First-principles data

m-ZrO2, vacancy–magnesium defect pair (Vac_O–Mg_Zr), defect charge -2, O site with CN = 4, host d(O–Zr) = 2.15–2.27 Å / DFT (r2SCAN) (remark: such values missed their lab check, which had only other elements) / average change in zirconium 3d binding energy from its perfect-crystal value for 2 atoms 2.7 Å from the defect center (initial-state approximation): -0.88 eV / initial-state Zr 3d core-level shift ΔE_B with respect to the perfect crystal for the atom at 3.0 Å from the defect centre: -0.66 eV / initial-state Zr 3d core-level shift ΔE_B with respect to the perfect crystal for the atom at 3.3 Å from the defect centre: -0.50 eV